| Formula | Theory | Remark | Reaction energy (each species adsorbed separately) [eV] |
|---|---|---|---|
| the reaction CHNH* → CNH* + H* on Mo(321) | rev-vdW-DF2 | not checked against measurements | -0.41 |
| the reaction cyclo[CH(O)CH2CH2CHCHCH]* + O* → cyclo[CH(O)CH2CHCHCHCH]* + OH* on Ru(10-15) | optB88-vdW//rev-vdW-DF2 | not checked against measurements | -0.03 |